Calculated properties

bare α-Al$_2$O$_3$ (0001) substrate, surface Al atom (bonded to 6 O; 0.7 Å below the adsorbate-free surface's top heavy atom) beside the adsorbed product of the step SiMe2(NMe2)2 → SiMe2(NMe2)* + NMe2*, at a coverage of 0.73/nm² by r2SCAN ΔSCF on r2SCAN+rVV10 geometries (remark: its lab check passed, but had no case like this; the product may have lower forms) => Al 2p3/2 chemical shift referenced to the substrate's own Al 2p3/2 line 0.17 eV, Al 2p3/2 CLS in the initial-state approximation, relative to the substrate peak 0.06 eV, ΔBE_final(Al 2p3/2) vs. substrate peak 0.11 eV